Calculated properties

| Crystal | Symmetry | Case | Method | Remark | Result |
|---|---|---|---|---|---|
| MgO10V4 | No. 38 | - | r2SCAN+U, with HSE06's ε∞ | - | highest vibration at Γ, with the longitudinal shift 1121 cm⁻¹; width of negative permittivity between 770 and 1250 cm⁻¹ 0 cm⁻¹ |
| HfPtSn | No. 216 | - | r2SCAN+rVV10 | - | density 12.93 g/cm³; energy above competing phases -221 meV/atom; cohesive energy 6.51 eV/atom |
| pyrite-type CdSe2 | - | - | r²SCAN | - | electronic permittivity by r2SCAN 8.88 |
| Ni2SnY2 | No. 71 | - | r²SCAN | - | density 6.93 g/cm³; energy above competing phases 19 meV/atom; cohesive energy 4.75 eV/atom; states at Fermi level 0.67 per eV per atom |
| Ba2Pd3Sb4 | No. 139 | - | r²SCAN | - | net magnetic moment 0.00 μB per atom |
| AlSr3Zn3 | No. 12 | - | r²SCAN | - | volume 28.3 Å³ per atom |
| B2 AgY | - | - | r²SCAN | - | product of λ and the phonons' mean square energy in r2SCAN, with any correction for spin-orbit coupling 46 meV²; logarithmic mean energy of the phonons that couple in r2SCAN, with any correction for spin-orbit coupling 9.2 meV |
| MgMnTe2 | P-4m2 | temperature: 300, mass of: Mg, mass: 65.4 | Boltzmann equation in r2SCAN+rVV10, with Mg's mass set to 65.4 | without scattering by spins | lattice thermal conductivity along b at 300 K by the Boltzmann equation in r2SCAN, with one element's mass changed 8.83 W/(m K); lattice thermal conductivity along c at 300 K by the Boltzmann equation in r2SCAN, with one element's mass changed 9.23 W/(m K) |